| crystal | symmetry | case | functional | remark | result |
|---|---|---|---|---|---|
| bare alpha-Al2O3 (0001) | - | N atom (bonded to H, and to O and Al of the surface; donating an H bond to O) of intact adsorbed NH, at a coverage of 0.73/nm² | r²SCAN on r²SCAN+rVV10 geometries | - | ground-state QTAIM charge of N -0.89 e |
| monoclinic ZrO2(010) slab contacted on both sides by TiN(001), with a surplus of 5.5 O atoms nm⁻² | - | Ti atom (bonded to 5 N at 2.07 to 2.16 Å; 2.2 Å from the defect's centre; 4.3 Å into the electrode from the electrode's other outer plane) at an N vacancy (4.3 Å into the electrode from the electrode's outer plane) in a stack | PBEsol ΔSCF on r²SCAN geometries | atoms' shifts narrowly missed their lab check; one small model of the interface | Ti 2p3/2 CEBE (zero at E_F, scale calibrated to one measured line) 455.24 eV; Ti 2p core-electron binding energy (CEBE) minus its mean inside the electrode without the defect -0.25 eV; initial-state contribution to the Ti 2p core-level shift relative to the mean line position inside the electrode without the defect -0.31 eV; total minus initial-state Ti 2p core-level shift, both measured from the mean line inside the electrode in the defect-free model 0.06 eV |
| SiH3SiHSiH3* on CH3-precovered Si-terminated t-WSi2(112) (4.8 CH3 per nm²) | - | in-plane cell area 1.24 nm² | RPBE//rev-vdW-DF2 | the same calculation in rev-vdW-DF2 missed its lab check on clean surfaces; the layer rearranges into a higher form than its reference, and a lower one may exist | energy of formation from SiH4(g) and H2(g) 1.60 eV; change in adsorption energy relative to the clean surface (positive = weaker binding) 1.92 eV |
| GaN with Si3N4 films on its polar faces | - | N atom (bonded to 2 Si at 1.72 Å and 1 Ga at 1.90 Å; 2.8 Å from the defect's centre; 1.2 Å into the amorphous Si3N4 from the interface at the Ga face (0001) of GaN) at an N dangling bond (backed by two Si and one Ga) (charge 0; spin moment 1 μB; 1.3 Å into the amorphous Si3N4 from the interface at the Ga face (0001) of GaN) in a stack | r²SCAN ΔSCF on HSE06 geometries | atoms' shifts narrowly missed their lab check; one small model of the interface; the mean of any spin-split line; the carrier is trapped on other atoms nearby; includes this model's interface dipole | ΔBE(N 1s) vs. the interior average of defect-free GaN -0.49 eV |
| amorphous Ga-Zn oxide (Ga:Zn = 1:1) | - | Ga atom (bonded to 4 O; 2.62 Å from the defect) at interstitial H (charge -1; as a hydroxyl; nearest metals Zn at 2.4 Å, Zn at 2.5 Å, Ga at 2.6 Å, Ga at 2.7 Å and Zn at 2.7 Å) | r²SCAN | such values missed their lab check; a learned potential made the glass; metals trap two of the electrons; includes a lasting rearrangement of the glass; the sign means little, as η is near 1 | ⁷¹Ga quadrupole coupling constant (C_Q) -6.3 MHz; EFG asymmetry parameter η 0.96 |
| F_O in amorphous In-Ga-Zn-O (In:Ga:Zn = 5:1:3) | - | averaged over sites | r²SCAN | a learned potential made the glass; not checked against measurements; a lower hop is often missed; one hop doesn't show how mobile it is | minimum F jump barrier, charge state +1 1.41 eV |
| Si3N4(0001) (β phase, NH2: 6.0 nm⁻², NH: 6.0 nm⁻²) | - | O atom (in a molecule with no bond to the surface; bonded to C and Hf; O-C 1.43 Å, O-Hf 1.94 Å; one of 3 alike) of intact adsorbed Hf(OtBu)4, at a coverage of 0.67/nm² | HSE06 ΔSCF on r²SCAN+rVV10 geometries | not checked against measurements | core-level O 1s binding-energy shift (relative to O bonded to C and Hf in gaseous Hf(OtBu)4) -0.57 eV |
| amorphous oxide with a metal composition of In:Ga:Zn = 5:1:6 | - | O atom (bonded to 1 In and 3 Zn; 3.04 Å from the defect) at interstitial H (charge +1; as a hydroxyl; nearest metals Zn at 2.5 Å, Zn at 2.5 Å, Zn at 2.5 Å, Zn at 2.6 Å and Zn at 2.8 Å) | r²SCAN | such values missed their lab check; a learned potential made the glass; includes a lasting rearrangement of the glass | ¹⁷O quadrupole coupling constant (C_Q) -1.25 MHz; EFG asymmetry parameter η 0.31 |
| InAlP2 in space group P-4m2 doped to 6.8×10²⁰ cm⁻³ with S on the P sublattice (3.12% of sites) | - | ordered-alloy model without spin-orbit coupling, periodic arrangement of neutral dopant atoms, undoped bulk r2SCAN cell dimensions | LAK on r²SCAN geometries | not checked against measurements; the sampled k-points may miss some valleys | E_F relative to the CB edge (undoped host, equal number of excess electrons, jellium countercharge) 0.247 eV |
| reaction N2* → 2 N* on Sc/Si-terminated ScSi(010) (axes c < a < b) | - | - | harmonic transition-state theory on RPBE//rev-vdW-DF2 | a lower minimum than the products' lies just after the saddle; an earlier saddle may be higher; no saddle was found on the path | base-10 logarithm of the per-site reverse rate constant in s⁻¹ at 300 °C and unit coverages 2.5 |
| RuCp2 adsorbed on GaN(0001), with three F for every four top Ga atoms | - | molecular adsorption, coverage 0.95 nm⁻² | RPBE-D3//r²SCAN+rVV10 | not checked against measurements; the slab has an unscreened polarization field; a bond of the surface opens | adsorption energy (negative if bound) -1.49 eV |
| rutile (TiO2) | - | vanadium-on-titanium substitution, charge -1, spin 1, about D2h symmetry, nucleus: Ti with 6 O at 1.93 to 2.00 Å, 3.57 Å from the atom with the most spin, mean of 4 alike | HSE06 | hardly checked against measurements for such a metal | A_iso(⁴⁷Ti) -0.44 MHz; axial component of the ⁴⁷Ti hyperfine tensor, (A∥ − a_iso)/2 -0.16 MHz |
| the reaction Al(Me-amd)I* → AlI* + Me-amd* on Al-terminated NiAl(100) | - | Me-amd: N,N'-dimethylacetamidinate | RPBE//rev-vdW-DF2 | this method puts whole depositions too far uphill | energy change of the surface reaction, each species adsorbed on its own -0.39 eV |
| clean (-111) surface of monoclinic ZrO2 | - | ordered monolayer of C6H6O (R-OH → RO* + H*, R = phenyl, H* on a surface anion), grafting density 4.51 molecules/nm², 2 per simulation cell | rev-vdW-DF2 | - | mean number of surface anchoring bonds 1 per molecule; mean bonding distance between oxygen in the molecule and zirconium in the surface 2.01 Å |
| formation of CH3O* and H* from CH3OH* on the Ru(10-15) slab with EtCp preadsorbed at a surface density of 1.8 nm⁻² | - | in-plane cell area 1.69 nm² | r²SCAN+rVV10//rev-vdW-DF2 | the same calculation in rev-vdW-DF2 missed its lab check on clean surfaces' barriers; the clean surface's cell may differ in width | ΔE_TS relative to the clean surface (gas-phase reference for both) 0.33 eV |
| alpha-quartz SiO2 | P3221 | complex formed by a sulfur-on-oxygen substitution and a zirconium-on-silicon substitution, net magnetization 1 μB (q = +1), 0 μB (q = 0) | r²SCAN | it has rearranged away from the named sites; this method missed its lab check | (0/+) thermodynamic transition level above the valence band edge 1.42 eV; (0/+) thermodynamic transition level below the conduction band edge 5.18 eV |
| hexagonal La2O3 | P-3m1 | complex formed by a hafnium-on-lanthanum substitution and a zirconium-on-lanthanum substitution, charge 0, on the O site with 4 La at 2.37 to 2.45 Å, atom: O with 1 Hf at 2.08 Å, 1 Zr at 2.18 Å and 2 La at 2.48 to 2.49 Å, 2.1 Å from the defect | PBEsol ΔSCF on r²SCAN geometries | such values missed their lab check | ΔE_B(O 1s) relative to the same site in the perfect lattice 0.32 eV; O 1s core-level shift with respect to the site-averaged pristine bulk value 0.44 eV |
| gaseous Mo(CO)4(OH2) | - | name: aquatetracarbonylmolybdenum | binary-encounter-Bethe (BEB) theory on G0W0 levels//ωB97X-D3(BJ) | not checked against measurements | Maxwellian electron-impact ionization rate coefficient at T_e = 2 eV 1.4e-15 m³/s; Maxwellian electron-impact ionization rate coefficient at T_e = 3 eV 7.1e-15 m³/s; Maxwellian electron-impact ionization rate coefficient at T_e = 5 eV 3.4e-14 m³/s; Maxwellian electron-impact ionization rate coefficient at T_e = 10 eV 1.5e-13 m³/s |
| bare m-HfO2(001) surface | - | surface O atom (bonded to 2 Hf, and to Hf of the adsorbate; level with the adsorbate-free surface's top heavy atom; one of 2 alike) beside intact adsorbed Hf(NMe2)4, at a coverage of 0.95/nm² | PBEsol ΔSCF on r²SCAN+rVV10 geometries | its lab check passed, but had no case like this; the surface is metastable, as it has a lower form; partly dissociated, with a bond stretched by over 18%; includes a rearrangement of the slab | O 1s core-level binding energy (CLBE, from the surface's pre-adsorption vacuum level, aligned to one measured peak) 535.75 eV; ΔE_B(O 1s) relative to the substrate line -0.43 eV |
| hexagonal Co | P63/mmc | relaxed [0001] tensile loading at a fixed hydrostatic pressure of −2 GPa, stress and strain measured from equilibrium at that pressure | PBEsol | not checked against measurements; approximate; only a few wavevectors were tested | soft-phonon-limited theoretical strength (true stress) 28.5 GPa; critical engineering tensile strain ε_c for the first lattice instability 10.1 % |
| gas-phase proton-transfer reaction GeCl4 + (CH3)3CNH2 → GeCl3NHC(CH3)3 + HCl | - | - | transition-state theory with Eckart tunneling on r²SCAN-D4//ωB97X-D3(BJ) | the same calculation in ωB97M-V missed its lab check on rates | log10(k_∞/cm³ molecule⁻¹ s⁻¹) at 100 °C -20.5; log10(k_∞/cm³ molecule⁻¹ s⁻¹) at 200 °C -19.4; log10(k_∞/cm³ molecule⁻¹ s⁻¹) at 300 °C -18.7; log10(k_∞/cm³ molecule⁻¹ s⁻¹) at 400 °C -18.2 |
| amorphous oxide with a metal composition of In:Ga:Zn = 2:1:2 | - | Zn atom (bonded to 5 O; 2.79 Å from the defect) at an O vacancy (charge +2; the missing O was bonded to 1 In, 1 Ga and 2 Zn; nearest metals Ga at 2.1 Å, Zn at 2.4 Å, In at 2.6 Å, Zn at 2.8 Å and In at 3.1 Å) | LAK on r²SCAN geometries | such values missed their lab check; a learned potential made the glass; includes a lasting rearrangement of the glass | nuclear quadrupole coupling constant C_Q of ⁶⁷Zn 26.4 MHz |
| PtAl2 | Fm-3m | Mg on Al's site, rich limits set by the pure elements or spontaneous vacancies, ignoring other compounds | r²SCAN | not checked against measurements | dissolution energy of Mg from bulk Mg (Pt-rich) -0.93 eV; dissolution energy of Mg from bulk Mg (Al-rich) 0.52 eV |
| zinc-blende InP | F-43m | Mg on In's site next to interstitial H, charge 0, atom: P with 1 H at 1.41 Å and 3 In at 2.58 Å, 1.4 Å from the defect | r²SCAN | - | P Bader charge q (ground state) -0.08 e; P Bader charge variation ΔQ with respect to the perfect lattice 0.74 e |
| tetragonal (P42/nmc) Hf0.5Zr0.5O2 doped with 12.5 at.% Ce (cation basis) | - | epitaxially strained to the (111) plane of the polar phase at 0% biaxial strain, in its own lowest-energy orientation, single Hf14Zr14Ce4O64 SQS | LDA | the same calculation in r2SCAN+rVV10 missed its lab check; the tetragonal cell is distorted, and is tetragonal only on average | energy relative to the polar orthorhombic Pca2_1 film 12.2 meV per formula unit |
| amorphous In-Ga mixed oxide with a molar In-to-Ga ratio of 3:1 | - | In atom (bonded to 6 O at 2.12 to 2.26 Å), defect-free, melt-quenched sample 5 | r²SCAN | such values missed their lab check, which had only other elements; a learned potential made the glass | indium-115 quadrupolar coupling C_Q -172 MHz; EFG asymmetry parameter η 0.57 |
| amorphous Ga-Zn mixed oxide with a molar Ga-to-Zn ratio of 2:1 | - | O atom (bonded to 2 Ga and 1 Zn; 2.81 Å from the defect) at an O vacancy holding one H (charge +1; as H on metal; the missing O was bonded to 2 Ga and 1 Zn; nearest metals Ga at 1.9 Å, Zn at 2.0 Å, Ga at 2.5 Å, Ga at 2.5 Å and Zn at 3.5 Å) | r²SCAN | not checked against measurements; a learned potential made the glass; includes a lasting rearrangement of the glass; without the cell's charged background, about 0.2 eV higher per unit of positive charge; with the core hole its sign may differ | O 1s XPS binding energy shift (initial-state approximation) referenced to the mean of all O sites in the defect-free film 0.31 eV; defect-induced initial-state shift in the O 1s binding energy of the same atom -0.01 eV |
| Re_5 cluster on monolayer MoSe2 | - | unreacted with the surface | PBEsol | the same calculation in r2SCAN+rVV10 missed its lab check | heaped or upright minus flat-lying energy difference -2.29 eV |
| monoclinic InGaZnO4 | P2/m | complex formed by a lithium-on-zinc substitution and a nitrogen-on-oxygen substitution, cation-ordered structure, O site coordinated by 2 Ga + 2 Zn (mean distance 2.03 Å), total magnetic moment 1 μB for q = -1 and 0 μB for q = -2 | r²SCAN | the pair isn't bound at some charges; one charge would lose its carrier to a band; from an extrapolated curve; such barriers missed their lab check, and real ones can be far lower | classical activation energy for hole capture at charge -2, from the CC diagram 0.11 eV |
| Cl2 adsorbed on Si0.5Ge0.5(100), with OH on each dimer's Si and H on its Ge, on alternate sides of the row | - | coverage 0.82 per nm², intact | ωB97M-V//r²SCAN+rVV10 | not checked against measurements; one random arrangement of the alloy; at best metastable, as a reacted form is lower in r2SCAN+rVV10 | adsorption energy (negative if bound) -0.31 eV |
| clean (110) surface of InSb | - | reaction SiH4(g) → SiH3* + H* (dissociative adsorption; SiH3 goes to the Sb atom and H to the In atom) at two bonded surface atoms (bare In and bare Sb), A = 1.80 nm² per surface cell | r²SCAN+rVV10 | - | change in activation energy on including ZPE, with the adsorbed state as the initial state -0.05 eV; ΔE_ZPE of the TS with respect to the separated reactants -0.02 eV; zero-point correction to E_ads before reaction 0.03 eV; zero-point vibrational energy (ZPVE) correction to the reaction energy of the product relative to the separated reactants -0.01 eV |
| luzonite Ga3AlAs4 | P-43m | Ni on Ga's site, an ordered alloy | r²SCAN | - | nearest-neighbour distance d_NN of Ni (neighbour: As), charge 0 2.36 Å; off-center displacement of Ni (charge state 0) 0.01 Å; nearest-neighbour distance d_NN of Ni (neighbour: As), charge -1 2.34 Å; off-center displacement of Ni (charge state -1) 0.14 Å; nearest-neighbour distance d_NN of Ni (neighbour: As), charge -2 2.32 Å; off-center displacement of Ni (charge state -2) 0.01 Å |